First-principles data

r²SCAN run on (11-20) WTaN₂ surface in P3m1, No. 156, 7.6 Å thin film finished: theoretical Eg = 0.00 eV
GGA-PBE run on (110) Ge surface in I4/mmm, No. 139, 12.2 Å thick hydrogen-passivated film finished: theoretical Eg = 0.58 eV
PBE0+D3(BJ) run on Sc₂F₃Br₃ in R3, No. 146, isolated sheet, 3-layer finished: theoretical Eg = 3.45 eV
LDA run on CuInAl, (110) film, about 9 Å thick finished: theoretical Eg = 0.00 eV